First-principles data

| Crystal | Symmetry | Case | Functional | Remark | Result |
|---|---|---|---|---|---|
| alpha-quartz SiO2 | P3221 | Zr on Si's site next to interstitial Cu, charge 0, spin 1/2, about C1 symmetry, nucleus: O with 2 Si at 1.63 to 1.64 Å and 1 Cu at 2.13 Å, 2.13 Å from the atom with the most spin | r²SCAN on HSE06 geometries | this charge is never the stable one; in a test radical the isotropic part was over 25% off the all-electron value | isotropic part of the ¹⁷O hyperfine tensor -31.6 MHz; ¹⁷O dipolar hyperfine coupling T (A∥ = a_iso + 2T) -2.41 MHz |
| 4H-SiC | P63mc | vanadium (V, which isn't a vacancy) on Si's site next to a vacancy of C, on the hexagonal site of C and the hexagonal site of Si, net spin 1 μB at charge 0 and 0 μB at charge -1 | HSE06 | the spin is unsure; a lower electronic state was found; such energies were too low in their lab check | classical (Franck-Condon) emission energy for radiative electron capture at charge 0 0.78 eV; vertical photoionization energy for electron emission from charge state -1 2.02 eV; vertical photoluminescence energy for hole capture at charge -1 1.12 eV; vertical hole photoionization energy of the defect in charge state 0 2.36 eV |
| AlH(CH3)2 adsorbed on Al-terminated Ni2Al3(10-11) | - | - | rev-vdW-DF2 | - | shortest Al(adsorbate)–Al(surface) bond length 2.65 Å; shortest H–Al bond length between adsorbate and surface 1.69 Å; intra-adsorbate Al–C bond length 1.98 Å; intra-adsorbate Al–H bond length 1.82 Å |
| a CuInP2S6-type monolayer of CuLaP2Se6 | - | uniform polarization reversal at fixed lattice | HSE06 on r²SCAN+rVV10 geometries | not checked against measurements; not at this method's own saddle | energy barrier for polarization switching 148.58 meV per 10-atom cell |
| tetragonal P4mm PbZr0.5Ti0.5O3(001) ferroelectric capacitor with Rh(001) electrodes under short-circuit boundary conditions | - | 16 cation planes thick, ending in (Zr,Ti)O2 below and PbO above, ordered alloy, fcc Rh strained to fit the film, single domain, polarized away from the top interface, planes counted from the interface that the polarization points away from | r²SCAN+rVV10 | not checked against measurements; the electrode is strained by up to 6.0%; an interface reacted | layer-averaged cation Bader charge (cation layer 7) 1.40 e; layer-averaged cation Bader charge (cation layer 8) 2.46 e; layer-averaged cation Bader charge (cation layer 9) 1.40 e; layer-averaged cation Bader charge (cation layer 10) 2.46 e; layer-averaged cation Bader charge (cation layer 11) 1.40 e; layer-averaged cation Bader charge (cation layer 12) 2.46 e |
| CaIn4Ni | Cmcm | - | r2SCAN | not checked against measurements | contribution of open sheets to the total Fermi surface area 89 %; relative Fermi surface area of closed hole-like pockets 9 % |
| a shorted capacitor of wurtzite Al0.75Y0.25N (0001) between B-ended ZrB2(0001) electrodes | - | 8 cation planes thick, ordered alloy with zigzag chains of the rarer cation, AlB2-type ZrB2 strained to fit the film, abrupt single-domain model, planes counted from the interface that the polarization points away from | r²SCAN+rVV10 | not checked against measurements; the electrode is strained by up to 5.6% | layer-averaged cation Bader charge (cation layer 1) 2.28 e; layer-averaged cation Bader charge (cation layer 2) 2.28 e; layer-averaged cation Bader charge (cation layer 3) 2.28 e; layer-averaged cation Bader charge (cation layer 4) 2.28 e; layer-averaged cation Bader charge (cation layer 5) 2.28 e; layer-averaged cation Bader charge (cation layer 6) 2.28 e |
| bixbyite In2O3 | Ia-3 | Sn on In's site next to interstitial O, charge +1, C1 symmetry, atom: the defect's O, with 1 O, 1 Sn and 1 In as neighbours | r2SCAN | - | Einstein frequency along the stiffest axis (all other atoms fixed) 718 cm⁻¹; Einstein-oscillator wavenumber ν̃_E for one atom vibrating along its second-stiffest axis in an otherwise rigid lattice 528 cm⁻¹; Einstein-oscillator wavenumber ν̃_E for one atom vibrating along its axis of smallest force constant in an otherwise rigid lattice 208 cm⁻¹ |
| otherwise clean GaP(110) | - | reaction AsH2* + H* → AsH* + H2(g) (elimination from an adsorbed fragment; the group's H leaves with the other site's H) at two bonded surface atoms (Ga-AsH2 and P-H), slab area 1.25 nm² per cell | HSE06-D3(BJ)//r²SCAN+rVV10 | not checked against measurements | E(separated products) − E(initial state) 0.84 eV; ΔE_rxn to the adsorbed products, prior to product desorption 0.77 eV; energy required to desorb the gaseous product 0.07 eV |
| a-In–Ga–Zn–O with cation ratio In:Ga:Zn = 1:3:6 | - | O atom (neighbours Zn at 1.92 Å (which has 3 O), Zn at 1.96 Å (4 O), Zn at 2.03 Å (3 O), In at 2.35 Å (5 O); 2.66 Å from the defect) at an O vacancy (charge 0; the missing O was bonded to 1 Ga and 3 Zn; nearest metals Zn at 1.4 Å, Ga at 1.6 Å, Zn at 2.4 Å, Zn at 2.6 Å and Zn at 3.3 Å) | HSE06 ΔSCF on r²SCAN geometries | not checked against measurements; a learned potential made the glass; includes a lasting rearrangement of the glass | ΔE_B(O 1s) with respect to the pristine-film O average -0.25 eV |
| the gas-phase protolysis RuF5 + (CH3)2NNH2 → Ru(CH3N(CH3)NH)F4 + HF | - | - | transition-state theory with Eckart tunneling on ωB97M-V//ωB97X-D3(BJ) | this method missed its lab check on rates; in ωB97M-V at 300 °C it's limited by collisions, so only an upper bound; needs a change of spin, so may be far slower; overstated, as the saddle lies below the reactants | decadic logarithm of the limiting high-pressure rate constant k_∞ in cm³ molecule⁻¹ s⁻¹ at 100 °C on the quartet potential energy surface -9.5; decadic logarithm of the limiting high-pressure rate constant k_∞ in cm³ molecule⁻¹ s⁻¹ at 200 °C on the quartet potential energy surface -9.4; decadic logarithm of the limiting high-pressure rate constant k_∞ in cm³ molecule⁻¹ s⁻¹ at 300 °C on the quartet potential energy surface -9.4; decadic logarithm of the limiting high-pressure rate constant k_∞ in cm³ molecule⁻¹ s⁻¹ at 400 °C on the quartet potential energy surface -9.4 |
| gaseous Au(OH) | - | name: hydroxogold | binary-encounter-Bethe (BEB) theory on G0W0 levels//ωB97X-D3(BJ) | not checked against measurements | Maxwell-averaged electron ionisation rate coefficient ⟨σv⟩ at T_e = 2 eV 2.7e-16 m³/s; Maxwell-averaged electron ionisation rate coefficient ⟨σv⟩ at T_e = 3 eV 2.2e-15 m³/s; Maxwell-averaged electron ionisation rate coefficient ⟨σv⟩ at T_e = 5 eV 1.3e-14 m³/s; Maxwell-averaged electron ionisation rate coefficient ⟨σv⟩ at T_e = 10 eV 6.6e-14 m³/s |